monoclinic Zr4CTe5 [C2/m, No. 12] by r²SCAN+rVV10 -> nearest neighbours (Zr–C) 2.32 Å, nearest neighbours (Zr–Te) 2.85 Å